DFT results

Q: What does HSE06-D3(BJ)//r2SCAN+rVV10 give for the reaction C5H10F3OSi* + H* → C5H11F3OSi at a full inhibitor layer of (dimethylamino)dimethyl(3,3,3-trifluoropropyl)silane (bound by SiMe2(C2H4CF3)(NMe2) + H* → SiC5H10F3* + C2H7N; 0.7 per nm²) on methylated amorphous SiO₂ with 2.8 Si-CH₃/nm² and 1.4 OH/nm² (model of SiOCH) (1.45 nm² periodic slab model) (remark: r2SCAN+rVV10 missed its lab check on layers' densities and losses; a higher saddle may lie on the way; from a constrained structure, not a true saddle; one patch of a glass that a learned potential made; the saddle may be that of another motion; the slab may have a lower form)?
A: The activation energy E_a is 6.26 eV.

Task: estimate the r2SCAN+rVV10 result for one H2 molecule in InGaZnO₄ in the amorphous state (at the minimum-energy site of one simulation cell, centre 2.01 Å from the closest atom of the guest-free glass, closest contact H···Zn = 2.00 Å) (remark: not checked against measurements; a learned potential made the glass; for the intact gas, which may also react with the glass).
Answer: insertion energy (from the gas phase, negative when bound) 0.01 eV and zero-point vibrational energy (ZPVE) correction to the solution energy 0.13 eV